Calculated properties

formula  space group  case  theory  remark  result
GaN  -  V_Ga–Al_Ga center, total spin moment of 2 μB in the +1 charge state and 3 μB in the 0 charge state, with a metastable structure in the +1 charge state  DD-r²SCAN  may be a broken-symmetry spin state; the spin is unsure; the carrier changes its orbital on the way; such barriers missed their lab check, and real ones can be far lower  classical hole-capture energy barrier from the crossing of the configuration-coordinate curves, initial charge 0 0.07 eV; Marcus barrier for hole capture in charge state 0 0.13 eV
amorphous In-Ga oxide (In:Ga = 3:1)  -  In atom (bonded to 5 O; to 4 O without the defect; 2.71 Å from the defect) at an O vacancy holding two H (charge +2; as one H on metal and a hydroxyl; the missing O was bonded to 2 In and 2 Ga; nearest metals Ga at 1.8 Å, In at 2.4 Å, Ga at 2.4 Å, In at 2.4 Å and Ga at 3.4 Å)  LAK on r²SCAN geometries  such values missed their lab check, which had only other elements; a learned potential made the glass  ¹¹⁵In quadrupole coupling C_Q (eQV_zz/h) -378 MHz
the first intermediate in the aqueous cleavage of the Si-O bond of Si(OH)2F-OH by water  -  3 further explicit waters, in pure water, associative path; at this point: adduct  ωB97M-V/SMD//B3LYP-D4  -  Si–O(leaving group) Wiberg bond index 0.68; IAO-derived charge of the silicon center 1.93 e; IAO charge q(O) of the leaving atom -0.89 e
HfN  Fm-3m  free-standing 0.23 nm thick (100) film, 1 atomic layer  PBEsol on rescaled r²SCAN geometries  not checked against measurements  energy ΔE above the bulk crystalline phase (T = 0 K) 1.307 eV per atom; excess energy normalized by the nominal surface area at 0 K 2.08 J m⁻²
low-density amorphous structure of InGaZnO₄ at 5.53 grams per cubic centimetre  -  O atom (bonded to 4 Zn; to 5 Zn without the defect; 3.41 Å from the defect) at an O vacancy (charge +2; the missing O was bonded to 1 In, 1 Ga and 2 Zn; nearest metals Zn at 1.5 Å, Ga at 2.3 Å, In at 2.4 Å, Ga at 3.2 Å and Zn at 3.3 Å)  r²SCAN  such values missed their lab check; a learned potential made the glass  ¹⁷O quadrupolar coupling constant C_Q -1.97 MHz; quadrupolar asymmetry 0.81
Ni  Fm3̄m  tensile axis ∥ [111], all other σij = 0  PBEsol  -  length of the most stretched Ni–Ni bond at 12.5% tensile strain 2.644 Å
bare (111)-oriented silver surface  -  ordered monolayer of the alcohol C8H18O (R-OH → RO* + ½ H2, R = octyl), packing density 4.63 molecules/nm², 1 per supercell  BEEF-vdW on rev-vdW-DF2 geometries  this kind of calculation missed its lab check; such changes were mostly too negative  work function shift relative to the uncoated surface -0.67 eV
In-Ga-Zn oxide (amorphous, 5:1:6 metal atomic ratio)  -  O atom (bonded to 2 In and 2 Zn; 3.00 Å from the defect) at interstitial H (charge -1; as H on metal; nearest metals Zn at 1.7 Å, Zn at 1.8 Å, Zn at 2.9 Å, Zn at 2.9 Å and In at 3.1 Å)  LAK on r²SCAN geometries  such values missed their lab check; a learned potential made the glass; usually not the lowest form at this charge; the sign means little, as η is near 1  ¹⁷O quadrupolar coupling constant C_Q 2.54 MHz
FeF₃(s)  R-3c  etch reaction FeF3(s) + 3 Hacac(g) → Fe(acac)3(g) + 3 HF(g)  r²SCAN+rVV10  another spin state is close in energy  ΔE_rxn per atom removed (overall reaction) 1.69 eV
p(2×2)-O on Ru(0001) at a quarter monolayer in hcp hollows  -  band of the bend of CH bonded to two C and Pt (the 2nd highest in wavenumber of 5 such; one mode per cell) at the reacting site after the step Pt(MeCp)Me3 → C9H15Pt* + H* (Pt(MeCp)Me3 dissociates at a C-H bond of the ring's methyl), simulation cell of 1.0 nm²  PBEsol  such values missed their lab check in r2SCAN+rVV10; the product may have lower forms  harmonic normal-mode frequency 1191 1/cm
Al₃Ti  I4/mmm  free-standing 1.37 nm thick (112) film, D0₂₂ structure, 6 atomic layers  PBEsol on rescaled r²SCAN geometries  functionals differ widely on its moments  max. site magnetic moment 0.00 Bohr magnetons
bixbyite-structure In₂O₃(111) surface hydroxylated with 3.4 bridge-bonded OH per nm²  -  reaction O-H* + AlCl3 → O-AlCl2* + HCl (first ligand exchange), surface supercell of 1.78 nm²  rev-vdW-DF2//r²SCAN+rVV10  r2SCAN+rVV10 missed its lab check on barriers; the saddle may be that of another motion  Ea from the adsorbed state 1.12 eV; apparent activation energy (TS relative to the separated reactants) -1.69 eV; backward barrier from an intermediate 0.34 eV; overall reaction barrier, maximum energy rise from any state to a subsequent state, including product desorption 1.39 eV